With r2SCAN+rVV10, we obtain for the reaction Ge-H* + HfCl4 → Ge-HfCl3* + HCl (ligand exchange on a hydrogen-ended surface) on Ge(111) terminated by one H atom per outermost Ge atom (surface supercell of 1.25 nm²) (remark: not checked against measurements) an energy of adsorption before reaction, with negative values for bound states of -0.42 eV, an energy of reaction between isolated reactants and isolated products of 1.22 eV, a pre-desorption reaction energy, from separated reactants to adsorbed products of 0.99 eV and a product desorption energy of 0.24 eV.

Calculations on the reaction In(CH3)3(g) → In(CH3)2* + CH3* (dissociative adsorption; the two halves go to the two atoms of one dimer) at whichever two nearby dimer atoms give the lowest path (bare Si and bare Si) on clean Si(001)-2×1 (2.36 nm² cell) with r2SCAN+rVV10 (remark: not checked against measurements) yield an energy change on reactant adsorption (adsorbed minus separated) of -0.72 eV, a reaction energy ΔE (separated reactants → product) of -3.16 eV and a reaction energy (from the separated reactants to the product, at the best site found) of -3.32 eV.

Calculations on the reaction N-H* + WCl5 → N-WCl4* + HCl (first ligand exchange) on β-Si<sub>3</sub>N<sub>4</sub>(0001) with 6.0 surface NH<sub>2</sub> and 6.0 surface NH species per square nanometre (surface supercell of 1.50 nm²) with HSE06-D3(BJ)//r2SCAN+rVV10 with a ωB97M-V cluster correction (remark: not checked against measurements) yield an energy of adsorption before reaction, with negative values for bound states of -1.71 eV and a pre-desorption reaction energy, from separated reactants to adsorbed products of -1.23 eV.

Calculations on the etch step (*O)3Si(CH3) + H2O(g) → (*O)3Si(OH) + CH4(g) (H2O replacing CH3) on amorphous SiO<sub>2</sub> functionalized with Si-CH<sub>3</sub> at 4.1 groups per nm² (Si site with initial Si-O bond lengths of 1.62, 1.64 and 1.67 Å and Si-C of 1.85 Å, cleavage of the 1.85 Å bond, 1.45 nm² surface cell) with HSE06-D3(BJ)//r2SCAN+rVV10 (remark: not checked against measurements; one patch of a glass that a learned potential made; one site of one small amorphous model) yield an energy change on adsorption of the intact reactant (negative if bound) of -0.35 eV.